Calculated properties

| crystal | space group | functional | isochoric specific heat capacity (298 K) [kJ/(kg K)] |
|---|---|---|---|
| MgNi2F6 | P-31m | r2SCAN+U | 0.726 |
| Y₂CF₂ | P-3m1, trigonal | r²SCAN | 0.467 |
| Sr₂ScAlO₅ | Cmc2₁, orthorhombic | r²SCAN | 0.533 |
| La₄Ga₆O₁₅ | Ima2, orthorhombic | r²SCAN | 0.401 |
| ZrPO₄ | Cm, monoclinic | r²SCAN | 0.548 |
| Ni₃VO₄(AsO₄) | C2/m, monoclinic | r2SCAN+U | 0.552 |
| Tl(NH₃)₂Cl | C2/c, monoclinic | r2SCAN+rVV10 | 0.495 |
| GaMoF₆ | R-3, rhombohedral | r2SCAN+U | 0.584 |
| MgCdZn₂Te₄ | I-42m, tetragonal | r2SCAN+rVV10 | 0.246 |
| Pd₃As₂S₈ | P-3m1, trigonal | r2SCAN+rVV10 | 0.396 |
| RbPb₂Br₅ | I4/mcm, tetragonal | r2SCAN+rVV10 | 0.219 |
| γ-LiFeO2 | I41/amd | r2SCAN+U | 0.808 |
| Mn₅CrO₁₂ | C2/m, monoclinic | r2SCAN+U+rVV10 | 0.593 |
| SrMoO₄ | Cmcm, orthorhombic | r²SCAN | 0.463 |
| Ga2AlVO6 | C2/c | r2SCAN+U | 0.558 |
| LaMoO₄ | C2/c, monoclinic | r2SCAN+U | 0.394 |